Calculated properties

Cu at the Co position (next to 4 Co, 6 Fe and 4 Ni) in triclinic Co3 Fe3 Ni1 (P1) (1 out of 12) was studied in PBEsol, where its density of electronic states g(E) within roughly 0.4 eV on either side of the Fermi level equals 0.972 states/eV per atom, its spin polarisation in the vicinity of the Fermi level equals -53.35 %, its total spin magnetic moment of the cell equals 52.15 μB and its maximum site-projected spin moment equals 2.622 μB.
Within PBEsol, a (100) slab of tetragonal Ca1 Cl3 Rb1 (I4/mcm) (11.0 Å thick film) is found to have an IP of 7.01 eV.
Within LDA, a (100) slab of monoclinic As3 B5 Sb2 (C2) (7.8 Å thick film) is found to have an IP of 5.28 eV.
The (110) surface of Y2CoAg (P4/mmm) (7.1 Å film) was studied in r2SCAN (remark: doubtful), where its electron work function equals 3.33 eV.
Within r²SCAN+rVV10, a (0001) slab of hexagonal As1 Se3 Ti3 (P63/m) (8.8 Å thick film) is found to have a surface energy of 1.14 J/m².
orthorhombic Ba1 O3 Ti1 (C2221) was studied in PBEsol, where its unit-cell edge length a equals 5.711 Å, its lattice parameter b equals 9.845 Å and its lattice parameter c equals 13.90 Å.
monoclinic As1 Mg8 O2 S5 (Cm) (well-separated dopants) was studied in PET-OMat-S (machine-learned potential), where its pair interaction energy (negative = attractive) equals 0.100 eV.
A neutral Pd vacancy in tetragonal Ni1 Pd2 Sc1 (P4/mmm) (32-atom supercell, referenced to the pure elements) was studied in r2SCAN (remark: doubtful), where its formation energy E_f equals 2.00 eV.
A (10-10)-oriented film of Au5 Ta1 (thickness ≈ 13 Å, indexed as {11-20} in the underlying hexagonal cell, Cu substituted for the outermost Au) was studied in HSE06, where its electron work function equals 4.85 eV.
Within LDA, a two-dimensional structure of hexagonal C2 F1 K1 O6 Pb2 (P63/mmc) (2L) is found to have an IP of 5.57 eV.
Within PBEsol, Au substituting for V in zircon-type LuVO4 (I41/amd) (1 in 8) (remark: doubtful: two programs disagree under PBEsol) is found to have a substitution energy of 11.81 eV.
Within HSE06, a neutral Al antisite on the P site (next to 2 Al and 2 Ga) in tetragonal Al1 As1 Ga4 P4 (I-4m2) (50 atoms per supercell) is found to have a calculated largest energy gap near the Fermi level of 0.710 eV, a calculated E_LUMO − E_HOMO of 0.506 eV, a total spin magnetic moment of the cell of 2 μB and a maximum site-projected spin moment of 0.292 μB.
Within PBEsol, orthorhombic Ag2 In5 Sr1 (Immm) is found to have a Debye temperature from elastic constants of 194.3 K.
Within r2SCAN, Si at the Ga position (next to 4 N) in monoclinic Al1 As1 Ga3 N3 (Cm) (Si doping level: 8.33%) is found to have a unit-cell edge length a of 12.40 Å, a lattice parameter b of 3.362 Å, a lattice parameter c of 5.874 Å, a ⟨d⟩ from the doped site to its 4 NNs of 1.860 Å and a relative change in volume per atom of -0.458 %.
The (10-11) surface of RhPt2Al4 (R-3m) (10.8 Å film) was studied in PBEsol, where its electron work function equals 4.05 eV.
Within HSE06, Hf5C4N (Immm) is found to have a density of electronic states g(E) within roughly 0.2 eV on either side of the Fermi level of 0.112 states/eV per atom.
Within HSE06, In at the Cd position in orthorhombic Cd1 Hg3 S1 Te3 (Amm2) (1 out of 4) is found to have a substitution energy of 0.74 eV.
A neutral N vacancy (site 4 of 5) in rhombohedral Hf1 N5 Nb1 Zr3 (R3m) (30 atoms per supercell) was studied in PBEsol, where its density of electronic states g(E) within roughly 0.4 eV on either side of the Fermi level equals 0.336 states/eV per atom.
Within r²SCAN+rVV10, Re at the W position (next to 3 Mo, 4 Ta and 7 W) in rhombohedral Mo1 Ta2 W4 (R-3m) (1 out of 16) (remark: doubtful: it includes the strain energy of another functional's geometry) is found to have a substitution energy of -0.48 eV.
A neutral Sb vacancy (site 7 of 7) in triclinic Ga4 In3 Sb7 (P1) (28 atoms per supercell) was studied in LDA, where its calculated E_LUMO − E_HOMO equals 0.000 eV.
A (010) slab of orthorhombic N4 Si1 Sn1 Zn2 (Pmn21) (11.2 Å thick film) was studied in PBEsol, where its calculated minimum direct energy gap equals 1.182 eV.
A (010) slab of orthorhombic Al1 Au1 (Pnma) (7.0 Å thick film) was studied in r2SCAN (remark: doubtful), where its density of electronic states g(E) within roughly 0.2 eV on either side of the Fermi level equals 0.299 states/eV per atom.
A neutral Ag antisite on the Cl site in tetragonal Ag1 Cl6 Cs2 Pb1 (I4/m) (40-atom supercell, referenced to the pure elements) was studied in MS-PBEl (remark: doubtful: it includes the strain energy of another functional's geometry), where its formation energy E_f equals 1.43 eV.
Within r2SCAN, orthorhombic Ca4 Mg1 S5 (Immm) (remark: doubtful) is found to have an electron effective mass m* of 0.43 m_e.
The (100) surface of Si2GeSn (P2/m) (20.0 Å film, hydrogen-capped) was studied in HISS+SOC, where its IP equals 4.53 eV.
tetragonal Nb2 Sn1 (I4/mmm) was studied in MACE-MPA-0 (machine-learned potential), where its V/N equals 19.4 Å³ per atom.
Within PBEsol, Ti at the vanadium position in orthorhombic Ni1 O4 V1 (Imma) (1 out of 6) (remark: doubtful: the cell isn't fully relaxed) is found to have a substitution energy of -1.17 eV.
Within PBEsol+DMFT, a neutral Sb vacancy (site 3 of 3) in tetragonal La2 Mn1 Rh3 Sb4 (P-4m2) (30 atoms per supercell) is found to have a largest local d moment surviving at long times in the paramagnet of 3.778 μB and an instantaneous d-shell moment (maximum over sites) of 3.899 μB.
Within HSE06, a two-dimensional structure of rhombohedral Ag2 Br6 Mo1 (R-3) (2L) is found to have a maximum site-projected spin moment of 1.748 μB.
H substituting for O (site 1 of 3) in Ba3Ga3Si2NbO14 (P321) (7.14% H) was studied in PBEsol+DMFT, where its largest local d moment surviving at long times in the paramagnet equals 0.885 μB and its instantaneous d-shell moment (maximum over sites) equals 1.459 μB.
orthorhombic Al1 Cd1 Pt4 Zn2 (Amm2) was studied in r2SCAN, where its D_calc equals 14.57 g/cc, its average nearest-neighbor distance equals 2.690 Å, its unit-cell edge length a equals 5.761 Å, its lattice parameter b equals 5.781 Å, its lattice parameter c equals 14.38 Å and its average distance from Zn to its 12 nearest neighbors equals 2.779 Å.
A neutral Y vacancy in hexagonal Cu1 Ge2 Mg3 Y3 (P-62m) (27-atom supercell, referenced to the pure elements) was studied in PBEsol, where its formation energy E_f equals 3.08 eV.